Computed values

- C2H6 adsorbed on Ir(100): r2SCAN+rVV10//rev-vdW-DF2 (remark: the same calculation in rev-vdW-DF2 missed its lab check on binding energies) free energy of adsorption with harmonic vibrational contributions at 200 °C and 10 Pa 0.55 eV, free energy of adsorption with harmonic vibrational contributions at 300 °C and 10 Pa 0.75 eV, free energy of adsorption with harmonic vibrational contributions at 400 °C and 10 Pa 0.94 eV
- Al(CH₃)₃* on Al-terminated NiAl(100): optB88-vdW//rev-vdW-DF2 (remark: the same calculation in rev-vdW-DF2 missed its lab check on binding energies; some starts fell apart, so it may be short-lived) free energy of adsorption with harmonic vibrational contributions at 200 °C and 10 Pa -0.03 eV, free energy of adsorption with harmonic vibrational contributions at 300 °C and 10 Pa 0.26 eV, free energy of adsorption with harmonic vibrational contributions at 400 °C and 10 Pa 0.55 eV
- Hf/N-terminated HfN(100) with adsorbed HfF₄: rev-vdW-DF2 (remark: this method missed its lab check on binding energies) free energy of adsorption with harmonic vibrational contributions at 200 °C and 10 Pa -1.89 eV, free energy of adsorption with harmonic vibrational contributions at 300 °C and 10 Pa -1.63 eV, free energy of adsorption with harmonic vibrational contributions at 400 °C and 10 Pa -1.36 eV
- Co/Si-terminated CoSi₂(110) with adsorbed SiClF₃: r2SCAN+rVV10//rev-vdW-DF2 (remark: the same calculation in rev-vdW-DF2 missed its lab check on binding energies) free energy of adsorption with harmonic vibrational contributions at 200 °C and 10 Pa 0.78 eV, free energy of adsorption with harmonic vibrational contributions at 300 °C and 10 Pa 1.01 eV, free energy of adsorption with harmonic vibrational contributions at 400 °C and 10 Pa 1.23 eV
- PtF₃* on Pt(111): r2SCAN+rVV10//rev-vdW-DF2 (remark: the same calculation in rev-vdW-DF2 missed its lab check on binding energies) free energy of adsorption with harmonic vibrational contributions at 200 °C and 10 Pa -2.58 eV, free energy of adsorption with harmonic vibrational contributions at 300 °C and 10 Pa -2.29 eV, free energy of adsorption with harmonic vibrational contributions at 400 °C and 10 Pa -2.01 eV
- Al(N(CH₃)₂)2Cp(ads) on aluminum/ruthenium-terminated RuAl(110): optB88-vdW//rev-vdW-DF2 (remark: the same calculation in rev-vdW-DF2 missed its lab check on binding energies; an adsorbate's ring lies on the surface, and has nearly left its metal) free energy of adsorption with harmonic vibrational contributions at 200 °C and 10 Pa -2.18 eV, free energy of adsorption with harmonic vibrational contributions at 300 °C and 10 Pa -1.80 eV, free energy of adsorption with harmonic vibrational contributions at 400 °C and 10 Pa -1.43 eV
- CH₃C(CH₂)NH₂ adsorbed on Al/Cu-terminated η2-CuAl(001) (axes b < c < a): optB88-vdW//rev-vdW-DF2 (remark: the same calculation in rev-vdW-DF2 missed its lab check on binding energies) free energy of adsorption with harmonic vibrational contributions at 200 °C and 10 Pa -0.67 eV, free energy of adsorption with harmonic vibrational contributions at 300 °C and 10 Pa -0.37 eV, free energy of adsorption with harmonic vibrational contributions at 400 °C and 10 Pa -0.07 eV
- Al(CH3CH(CH2)CH3)2(Me-amd) adsorbed on Al-terminated Ni2Al3(10-11), Me-amd: N,N'-dimethylacetamidinate: optB88-vdW//rev-vdW-DF2 (remark: the same calculation in rev-vdW-DF2 missed its lab check on binding energies) free energy of adsorption with harmonic vibrational contributions at 200 °C and 10 Pa -0.79 eV, free energy of adsorption with harmonic vibrational contributions at 300 °C and 10 Pa -0.43 eV, free energy of adsorption with harmonic vibrational contributions at 400 °C and 10 Pa -0.06 eV
- MoOBr₄* on Si-terminated Mo₅Si₃(110): RPBE//rev-vdW-DF2 (remark: the same calculation in rev-vdW-DF2 missed its lab check on binding energies) free energy of adsorption with harmonic vibrational contributions at 200 °C and 10 Pa -0.36 eV, free energy of adsorption with harmonic vibrational contributions at 300 °C and 10 Pa -0.07 eV, free energy of adsorption with harmonic vibrational contributions at 400 °C and 10 Pa 0.22 eV
- ZnCl₂* on W(110): r2SCAN+rVV10//rev-vdW-DF2 (remark: the same calculation in rev-vdW-DF2 missed its lab check on binding energies; some starts fell apart, so it may be short-lived) free energy of adsorption with harmonic vibrational contributions at 200 °C and 10 Pa -1.37 eV, free energy of adsorption with harmonic vibrational contributions at 300 °C and 10 Pa -1.14 eV, free energy of adsorption with harmonic vibrational contributions at 400 °C and 10 Pa -0.92 eV
- Al(N(CH3)2)3 adsorbed on Al-terminated D023-ZrAl3(110): optB88-vdW//rev-vdW-DF2 (remark: the same calculation in rev-vdW-DF2 missed its lab check on binding energies) free energy of adsorption with harmonic vibrational contributions at 200 °C and 10 Pa -1.36 eV, free energy of adsorption with harmonic vibrational contributions at 300 °C and 10 Pa -1.04 eV, free energy of adsorption with harmonic vibrational contributions at 400 °C and 10 Pa -0.73 eV
- Al(CH3CH(CH2)CH3)2(hfac) adsorbed on Al/Cu-terminated θ-CuAl2(101), hfac: hexafluoroacetylacetonate: r2SCAN+rVV10//rev-vdW-DF2 (remark: the same calculation in rev-vdW-DF2 missed its lab check on binding energies; the surface itself rearranges) free energy of adsorption with harmonic vibrational contributions at 200 °C and 10 Pa -0.53 eV, free energy of adsorption with harmonic vibrational contributions at 300 °C and 10 Pa -0.20 eV, free energy of adsorption with harmonic vibrational contributions at 400 °C and 10 Pa 0.13 eV
- CH2CHCHCH2 adsorbed on Rh(100): r2SCAN+rVV10//rev-vdW-DF2 (remark: the same calculation in rev-vdW-DF2 missed its lab check on binding energies) free energy of adsorption with harmonic vibrational contributions at 200 °C and 10 Pa -1.79 eV, free energy of adsorption with harmonic vibrational contributions at 300 °C and 10 Pa -1.51 eV, free energy of adsorption with harmonic vibrational contributions at 400 °C and 10 Pa -1.24 eV
- SiI₂ adsorbed on the Si-terminated HfSi(210) surface (b < c < a): r2SCAN+rVV10//rev-vdW-DF2 (remark: the same calculation in rev-vdW-DF2 missed its lab check on binding energies) free energy of adsorption with harmonic vibrational contributions at 200 °C and 10 Pa -2.10 eV, free energy of adsorption with harmonic vibrational contributions at 300 °C and 10 Pa -1.83 eV, free energy of adsorption with harmonic vibrational contributions at 400 °C and 10 Pa -1.57 eV
- Si/Ti-terminated Ti₅Si₃(0001) with adsorbed N₂: r2SCAN+rVV10//rev-vdW-DF2 (remark: the same calculation in rev-vdW-DF2 missed its lab check on binding energies; run without spin, with rev-vdW-DF2's change with spin added; the program warned about an electronic state) free energy of adsorption with harmonic vibrational contributions at 200 °C and 10 Pa -1.39 eV, free energy of adsorption with harmonic vibrational contributions at 300 °C and 10 Pa -1.14 eV, free energy of adsorption with harmonic vibrational contributions at 400 °C and 10 Pa -0.89 eV
- Ti(CH3CH(CH3)O)4 adsorbed on Si/Ti-terminated C54-TiSi2(131) (axes a < b < c): optB88-vdW//rev-vdW-DF2 (remark: the same calculation in rev-vdW-DF2 missed its lab check on binding energies) free energy of adsorption with harmonic vibrational contributions at 200 °C and 10 Pa -2.26 eV, free energy of adsorption with harmonic vibrational contributions at 300 °C and 10 Pa -1.91 eV, free energy of adsorption with harmonic vibrational contributions at 400 °C and 10 Pa -1.56 eV
- Al(Me-amd)Cl₂ adsorption on the Al/Co-terminated (110) surface of CoAl, Me-amd: N,N'-dimethylacetamidinate: optB88-vdW//rev-vdW-DF2 (remark: the same calculation in rev-vdW-DF2 missed its lab check on binding energies) free energy of adsorption with harmonic vibrational contributions at 300 °C and 10 Pa -0.08 eV, free energy of adsorption with harmonic vibrational contributions at 400 °C and 10 Pa 0.25 eV
- MoOI₂ on the Mo/Si-terminated (110) surface of tetragonal MoSi₂: optB88-vdW//rev-vdW-DF2 (remark: the same calculation in rev-vdW-DF2 missed its lab check on binding energies) free energy of adsorption with harmonic vibrational contributions at 200 °C and 10 Pa -3.65 eV, free energy of adsorption with harmonic vibrational contributions at 300 °C and 10 Pa -3.33 eV, free energy of adsorption with harmonic vibrational contributions at 400 °C and 10 Pa -3.01 eV
- AlH2(Me-amd) adsorbed on Co(0001), Me-amd: N,N'-dimethylacetamidinate: optB88-vdW//rev-vdW-DF2 (remark: the same calculation in rev-vdW-DF2 missed its lab check on binding energies) free energy of adsorption with harmonic vibrational contributions at 200 °C and 10 Pa -0.75 eV, free energy of adsorption with harmonic vibrational contributions at 300 °C and 10 Pa -0.43 eV, free energy of adsorption with harmonic vibrational contributions at 400 °C and 10 Pa -0.12 eV